Simulation summary

Calculations on K5CdF8 [I-4] with DFT (r2SCAN) yield a mean K Bader volume of 17.9 Å3, a mean Cd Bader volume of 13.8 Å3 and a mean F Bader volume of 14.9 Å3. Calculations on Sr2Rh2As2N [C2/m] with DFT (r2SCAN) yield a mean Sr Bader volume of 18.4 Å3, a mean Rh Bader volume of 18.8 Å3, a mean As Bader volume of 25.6 Å3 and a mean N Bader volume of 13.7 Å3. Calculations on Sc5Au2 [Ibam] with DFT (r2SCAN) yield a mean Sc Bader volume of 13.9 Å3 and a mean Au Bader volume of 41.3 Å3. With DFT (r2SCAN), we obtain for ScHfFe2Al4 [Pm] a mean Sc Bader volume of 11.4 Å3, a mean Hf Bader volume of 15.9 Å3, a mean Fe Bader volume of 24.7 Å3 and a mean Al Bader volume of 13.0 Å3. With DFT (r2SCAN), we obtain for Pd14AlSn [P4/mmm] a mean Pd Bader volume of 15.7 Å3, a mean Al Bader volume of 7.2 Å3 and a mean Sn Bader volume of 14.4 Å3. Calculations on Ba2Pd5Au5 [Pmmm] with DFT (r2SCAN) yield a mean Ba Bader volume of 24.4 Å3, a mean Pd Bader volume of 19.3 Å3 and a mean Au Bader volume of 20.7 Å3. With DFT (r2SCAN), we obtain for TlInHfF6 [P42nm] a mean Tl Bader volume of 34.4 Å3, a mean In Bader volume of 33.5 Å3, a mean Hf Bader volume of 9.8 Å3 and a mean F Bader volume of 17.6 Å3. With DFT (r2SCAN), we obtain for Ba2CuF7 [C2/c] a mean Ba Bader volume of 23.3 Å3, a mean Cu Bader volume of 9.6 Å3 and a mean F Bader volume of 14.5 Å3. With r²SCAN+rVV10, we obtain for K2CeMgS4 [P2/m] a mean K Bader volume of 20.6 Å3, a mean Ce Bader volume of 18.3 Å3, a mean Mg Bader volume of 6.2 Å3 and a mean S Bader volume of 33.0 Å3. Calculations on Ba2HfVO6 [I4/mmm] with r²SCAN+U yield a mean Ba Bader volume of 20.9 Å3, a mean Hf Bader volume of 9.8 Å3, a mean V Bader volume of 7.0 Å3 and a mean O Bader volume of 12.6 Å3. With DFT (r2SCAN), we obtain for BaVN3 [Cmcm] a mean Ba Bader volume of 25.0 Å3, a mean V Bader volume of 8.6 Å3 and a mean N Bader volume of 14.8 Å3. With r²SCAN+rVV10, we obtain for BiPdIn2S6 [P2_1/m] a mean Bi Bader volume of 23.0 Å3, a mean Pd Bader volume of 17.0 Å3, a mean In Bader volume of 15.3 Å3 and a mean S Bader volume of 27.0 Å3.